| Formula | Space group | Theory | Longest distance from Fe to its first shell of neighbours [Å] |
|---|---|---|---|
| orthorhombic CoFe | Cmmm, no. 65 | DFT-PBEsol | 2.427 |
| orthorhombic FePt₂Cu | Pmmm, no. 47 | DFT-PBEsol | 2.747 |